cubic ordered Ba₀.₈₇₅Sr₀.₁₂₅ in Fm3̄m, #225 | PET-OMAD-S (machine-learned potential) | alloy formation energy referenced to the Fm3̄m phases of strontium and barium 3.662 meV atom⁻¹ | Poisson's ratio (Hill) 0.217